r2SCAN+rVV10 predicts that monoclinic SrSiAs2 in C2/c, no. 15 has a valence-band separation Ev1 − Ev2 of 0.00 eV.